Simulation summary

Pt [Fm3̄m], [011] step on the (100) surface, vicinal model: unreconstructed (11 1̄ 1), single-height steps, terrace width = 15.2 Å / GGA-PBEsol (remark: rough, as it depends on the slab's thickness; such dipoles came out smaller than the few measured ones) / step dipole per period along the edge (positive values lower the work function): 0.041 D